{"compound": "Ga6 La2 Ni1", "space_group": "Fm-3m, cubic", "system": "(111) facet, t_film = 5.1 Å", "method": "r²SCAN", "avg. NN distance r_NN [Å]": 2.599, "vertical distance between the film's topmost and bottommost nuclei [Å]": 3.558, "min. internuclear distance [Å]": 2.417}
{"compound": "TaNb2W3", "space_group": "P4/mmm", "system": "(101) surface, 12.2 Å film", "method": "r²SCAN", "avg. NN distance r_NN [Å]": 2.715, "vertical distance between the film's topmost and bottommost nuclei [Å]": 10.95, "min. internuclear distance [Å]": 2.621}
{"compound": "TiCo6Al5", "space_group": "Cmmm", "system": "(010) surface, 6.0 Å film", "method": "r²SCAN", "avg. NN distance r_NN [Å]": 2.432, "vertical distance between the film's topmost and bottommost nuclei [Å]": 4.152, "min. internuclear distance [Å]": 2.398}
{"compound": "Ag3 Te1", "space_group": "I4/mmm, tetragonal", "system": "(100) facet, t_film = 8.5 Å", "method": "r²SCAN", "avg. NN distance r_NN [Å]": 2.796, "vertical distance between the film's topmost and bottommost nuclei [Å]": 7.468, "min. internuclear distance [Å]": 2.700}